First-principles data

| crystal | symmetry | method | remark | ΔH_mix relative to AlSiCN (P3m1) and InSiCN (P3m1) [meV per atom] |
|---|---|---|---|---|
| In2AlSi3C3N3 | P31m, no. 157 | PBEsol+D3 | doubtful: it includes the strain energy of another functional's geometry | -11.76 |